DFT results

formula & space group & system & functional & surface formation energy [J/m²] \\
\hline
ThSn2O6 & C2/m, no. 12 & (10-1) surface & r2SCAN & 0.99 \\